Computed values

With HSE06 on r2SCAN geometries, we obtain for a Zn atom (bonded to 3 O; to 4 O without the defect; 3.58 Å from the defect) at an O vacancy holding one H (charge -1; as H on metal; the missing O was bonded to 1 Ga and 3 Zn; nearest metals Zn at 1.6 Å, Zn at 2.2 Å, Zn at 2.2 Å, Ga at 2.3 Å and Zn at 3.3 Å) in Ga-Zn-O in the amorphous phase (Ga:Zn at. ratio 1:5) (remark: such values missed their lab check; a learned potential made the glass; it may ionize in a larger cell; metals trap two of the electrons, and in HSE06 such forms are almost never as stable as charge +1) an electric quadrupole interaction constant C_Q(⁶⁷Zn) of 19.6 MHz.